With r²SCAN on r²SCAN+rVV10 geometries, we obtain for a surface Ta atom (bonded to H and 10 Ta, and to Si of the adsorbate; 0.1 Å above the adsorbate-free surface's top heavy atom; Ta-Ta 2.75 to 3.60 Å, Ta-adsorbate Si 2.50 Å) beside reacted SiH3(NiPr2) (split into C6H14NSi (on Ta) and 3 × H (on Ta)) on adsorbate-free Ta (110) facet (adsorption density 0.81 nm⁻²) (remark: other products may be lower) a ground-state Bader charge of Ta of 0.31 e and a final-state Bader charge of Ta, including the core-hole charge of -0.47 e.